First-principles data

With HSE06 at r2SCAN's lattice, we obtain for a substitutional fluorine impurity at the oxygen site in HfZrO4 (Pc) (polar orthorhombic phase, Hf and Zr in alternate (001) planes, charge -1, at a 3-fold site of O, C1 symmetry, atom: the defect's F, with 2 Zr, 1 Hf and 4 O as neighbours) a single-atom (Einstein) wavenumber (stiffest axis, with all other atoms held) of 426 cm-1. Calculations on S on Ge's site next to interstitial O in diamond-cubic Ge (Fd-3m) (at the measured lattice, charge +1, Cs symmetry, atom: the defect's O, with 2 Ge as neighbours) with r²SCAN (remark: the cell may be too small) yield a single-atom (Einstein) wavenumber (stiffest axis, with all other atoms held) of 798 cm-1, a single-atom (Einstein) wavenumber (middle axis, with all other atoms held) of 365 cm-1 and a single-atom (Einstein) wavenumber (softest axis, with all other atoms held) of 117 cm-1. Calculations on a substitutional fluorine impurity at the sulfur site next to a substitutional oxygen impurity at the sulfur site in 2H-MoS2 (2H polytype, at the measured lattice, charge +1, C3v symmetry, atom: the defect's O, with 3 Mo and 1 F as neighbours) with r²SCAN yield a single-atom (Einstein) wavenumber (stiffest axis, with all other atoms held) of 520 cm-1, a single-atom (Einstein) wavenumber (middle axis, with all other atoms held) of 492 cm-1 and a single-atom (Einstein) wavenumber (softest axis, with all other atoms held) of 490 cm-1. Calculations on a substitutional sulfur impurity at the oxygen site in monoclinic InGaZnO4 (P2/m) (Ga and Zn ordered in rows, charge 0, Cs symmetry, atom: the defect's S, with 1 Ga and 3 In as neighbours) with HSE06 at r2SCAN's lattice (remark: the structure may be metastable in r2SCAN) yield a single-atom (Einstein) wavenumber (stiffest axis, with all other atoms held) of 447 cm-1. Calculations on a substitutional sulfur impurity at the silicon site in 4H-SiC (4H polytype, charge +2, C3v symmetry, atom: the defect's S, with 4 C as neighbours) with r²SCAN yield a single-atom (Einstein) wavenumber (stiffest axis, with all other atoms held) of 486 cm-1, a single-atom (Einstein) wavenumber (middle axis, with all other atoms held) of 484 cm-1 and a single-atom (Einstein) wavenumber (softest axis, with all other atoms held) of 482 cm-1. With r²SCAN, we obtain for a substitutional germanium impurity at the yttrium site next to a substitutional silicon impurity at the yttrium site in C-type Y2O3 (charge +2, C1 symmetry, atom: the defect's Si, with 4 O as neighbours) a single-atom (Einstein) wavenumber (stiffest axis, with all other atoms held) of 597 cm-1, a single-atom (Einstein) wavenumber (middle axis, with all other atoms held) of 593 cm-1 and a single-atom (Einstein) wavenumber (softest axis, with all other atoms held) of 555 cm-1. Calculations on a substitutional carbon impurity at the nitrogen site next to a substitutional titanium impurity at the aluminum site in 2H-AlN (charge 0, C3v symmetry, atom: the defect's C, with 1 Ti and 3 Al as neighbours) with PBEsol at r2SCAN's lattice yield a single-atom (Einstein) wavenumber (stiffest axis, with all other atoms held) of 751 cm-1. Calculations on Al on Zr's site next to C on O's site in monoclinic ZrO2 (P21/c) (charge +1, at a 3-fold site of O, C1 symmetry, atom: the defect's C, with 2 O, 1 Al and 1 Zr as neighbours) with r²SCAN yield a single-atom (Einstein) wavenumber (stiffest axis, with all other atoms held) of 867 cm-1, a single-atom (Einstein) wavenumber (middle axis, with all other atoms held) of 660 cm-1 and a single-atom (Einstein) wavenumber (softest axis, with all other atoms held) of 539 cm-1. With r²SCAN, we obtain for Al on Si's site next to Hf on Si's site in α-quartz SiO2 (P3221) (charge 0, C1 symmetry, atom: the defect's Al, with 4 O as neighbours) a single-atom (Einstein) wavenumber (stiffest axis, with all other atoms held) of 617 cm-1, a single-atom (Einstein) wavenumber (middle axis, with all other atoms held) of 530 cm-1 and a single-atom (Einstein) wavenumber (softest axis, with all other atoms held) of 391 cm-1. With r²SCAN, we obtain for a substitutional nitrogen impurity at the phosphorus site next to a substitutional zinc impurity at the gallium site in zinc-blende GaP (F-43m) (charge -1, C3v symmetry, atom: the defect's N, with 3 Ga and 1 Zn as neighbours) a single-atom (Einstein) wavenumber (stiffest axis, with all other atoms held) of 506 cm-1, a single-atom (Einstein) wavenumber (middle axis, with all other atoms held) of 505 cm-1 and a single-atom (Einstein) wavenumber (softest axis, with all other atoms held) of 424 cm-1. With r²SCAN, we obtain for a gallium-on-arsenic antisite defect next to a substitutional nitrogen impurity at the arsenic site in zinc-blende GaAs (F-43m) (charge -2, Cs symmetry, atom: the defect's N, with 4 Ga as neighbours) a single-atom (Einstein) wavenumber (stiffest axis, with all other atoms held) of 468 cm-1, a single-atom (Einstein) wavenumber (middle axis, with all other atoms held) of 439 cm-1 and a single-atom (Einstein) wavenumber (softest axis, with all other atoms held) of 399 cm-1. Calculations on a substitutional carbon impurity at the oxygen site next to a substitutional silicon impurity at the aluminum site in α-Al2O3 (charge +2, C1 symmetry, atom: the defect's C, with 1 O, 1 Si and 2 Al as neighbours) with r²SCAN yield a single-atom (Einstein) wavenumber (stiffest axis, with all other atoms held) of 847 cm-1, a single-atom (Einstein) wavenumber (middle axis, with all other atoms held) of 612 cm-1 and a single-atom (Einstein) wavenumber (softest axis, with all other atoms held) of 540 cm-1. With r²SCAN, we obtain for a sulfur substitutional next to a sulfur substitutional in cubic C (Fd-3m) (charge -1, Cs symmetry, atom: the defect's S, with 6 C and 1 S as neighbours) a single-atom (Einstein) wavenumber (stiffest axis, with all other atoms held) of 781 cm-1, a single-atom (Einstein) wavenumber (middle axis, with all other atoms held) of 605 cm-1 and a single-atom (Einstein) wavenumber (softest axis, with all other atoms held) of 505 cm-1. With r²SCAN, we obtain for a substitutional nitrogen impurity at the oxygen site next to a substitutional silicon impurity at the hafnium site in orthorhombic HfO2 (Pca2_1) (charge +1, at a 3-fold site of O, C1 symmetry, atom: the defect's N, with 1 O, 1 Si and 1 Hf as neighbours) a single-atom (Einstein) wavenumber (stiffest axis, with all other atoms held) of 758 cm-1, a single-atom (Einstein) wavenumber (middle axis, with all other atoms held) of 542 cm-1 and a single-atom (Einstein) wavenumber (softest axis, with all other atoms held) of 321 cm-1. With r²SCAN, we obtain for a substitutional nitrogen impurity at the oxygen site next to a substitutional nitrogen impurity at the oxygen site in cubic MgO (Fm-3m) (charge +4, C2v symmetry, atom: the other of the defect's two N, with 1 N and 4 Mg as neighbours) a single-atom (Einstein) wavenumber (stiffest axis, with all other atoms held) of 1518 cm-1, a single-atom (Einstein) wavenumber (middle axis, with all other atoms held) of 356 cm-1 and a single-atom (Einstein) wavenumber (softest axis, with all other atoms held) of 226 cm-1. Calculations on a substitutional carbon impurity at the oxygen site next to a substitutional silicon impurity at the gallium site in beta-Ga2O3 (C2/m) (charge -1, at a 4-fold site of O and a 4-fold site of Ga, Cs symmetry, atom: the defect's C, with 1 Si and 3 Ga as neighbours) with r²SCAN yield a single-atom (Einstein) wavenumber (stiffest axis, with all other atoms held) of 930 cm-1, a single-atom (Einstein) wavenumber (middle axis, with all other atoms held) of 688 cm-1 and a single-atom (Einstein) wavenumber (softest axis, with all other atoms held) of 625 cm-1. Calculations on a substitutional rhenium impurity at the tungsten site next to the hydrogen interstitial in 2H-WSe2 (2H polytype, at the measured lattice, charge +1, C2v symmetry, atom: the defect's H, with 2 W and 1 Re as neighbours) with r²SCAN yield a single-atom (Einstein) wavenumber (stiffest axis, with all other atoms held) of 1427 cm-1, a single-atom (Einstein) wavenumber (middle axis, with all other atoms held) of 1133 cm-1 and a single-atom (Einstein) wavenumber (softest axis, with all other atoms held) of 845 cm-1. Calculations on a substitutional silicon impurity at the indium site next to a substitutional silicon impurity at the indium site in bixbyite In2O3 (charge +2, C1 symmetry, atom: the defect's Si with the shorter distance to its nearest O, with 4 O as neighbours) with r²SCAN (remark: further local modes may be missing) yield a single-atom (Einstein) wavenumber (stiffest axis, with all other atoms held) of 583 cm-1, a single-atom (Einstein) wavenumber (middle axis, with all other atoms held) of 574 cm-1 and a single-atom (Einstein) wavenumber (softest axis, with all other atoms held) of 541 cm-1. Calculations on a substitutional aluminum impurity at the boron site next to a substitutional carbon impurity at the boron site in h-BN (at the measured lattice, charge +1, C1 symmetry, atom: the defect's C, with 3 N as neighbours) with GGA-PBEsol yield a single-atom (Einstein) wavenumber (stiffest axis, with all other atoms held) of 1252 cm-1. With r²SCAN, we obtain for the hydrogen interstitial next to the hydrogen interstitial in sphalerite ZnSe (charge 0, D2d symmetry, atom: one of the defect's two H, with 1 H as neighbours) a single-atom (Einstein) wavenumber (stiffest axis, with all other atoms held) of 3030 cm-1, a single-atom (Einstein) wavenumber (middle axis, with all other atoms held) of 597 cm-1 and a single-atom (Einstein) wavenumber (softest axis, with all other atoms held) of 343 cm-1.